Sr2NiRhZn6 (Fm-3m) by DFT (r2SCAN) → interband ε2 (3 eV) 13, interband ε2 (5 eV) 6.3
CoGe4 (P3121) by DFT (r2SCAN) → interband ε2 (3 eV) 31, interband ε2 (5 eV) 11
MnRu3Al2 (Cmmm, no. 65) by DFT (r2SCAN) → interband ε2 (0.5 eV) 45, interband ε2 (0.75 eV) 49, interband ε2 (1 eV) 41, interband ε2 (1.25 eV) 45, interband ε2 (1.5 eV) 22, interband ε2 (2 eV) 16
PtAl2 (Pnma) by DFT (r2SCAN) → interband ε2 (3 eV) 13, interband ε2 (5 eV) 9.0
LaScMgSn2 (I-4m2, no. 119) by DFT (r2SCAN) → interband ε2 (3 eV) 12, interband ε2 (5 eV) 7.9
LaNiCu (C2/m, no. 12) by DFT (r2SCAN) → interband ε2 (0.5 eV) 74, interband ε2 (0.75 eV) 49, interband ε2 (1 eV) 31, interband ε2 (1.25 eV) 28, interband ε2 (1.5 eV) 23, interband ε2 (2 eV) 20
MgPtAu (Cmcm, no. 63) by DFT (r2SCAN) → interband ε2 (0.5 eV) 36, interband ε2 (0.75 eV) 40, interband ε2 (1 eV) 26, interband ε2 (1.25 eV) 22, interband ε2 (1.5 eV) 24, interband ε2 (2 eV) 18
Zr2FeIr (P4/mmm, no. 123) by DFT (r2SCAN) → interband ε2 (3 eV) 17, interband ε2 (5 eV) 15
Ba12Ga3O4 (Im-3, no. 204) by r2SCAN+rVV10 → interband ε2 (3 eV) 6.0, interband ε2 (5 eV) 2.7
YSc2PdO (P4/mmm, no. 123) by DFT (r2SCAN) → interband ε2 (0.5 eV) 45, interband ε2 (0.75 eV) 29, interband ε2 (1 eV) 21, interband ε2 (1.25 eV) 17, interband ε2 (1.5 eV) 15, interband ε2 (2 eV) 13
MgPtSn2 (Cmcm, no. 63) by DFT (r2SCAN) → interband ε2 (3 eV) 15, interband ε2 (5 eV) 7.3
Ti4AlC2Sb (P-6m2, no. 187) by DFT (r2SCAN) → interband ε2 (3 eV) 13, interband ε2 (5 eV) 11